Computed values

Calculations on In6SbAs5 in P3m1 with r²SCAN yield a lattice constant a of 4.374 Å, a lattice constant c of 21.46 Å, a density of 5.536 g/cm³, a mean distance to the nearest neighbour of 2.657 Å, a shortest distance from As to its first shell of neighbours of 2.631 Å and a longest distance from As to its first shell of neighbours of 2.667 Å.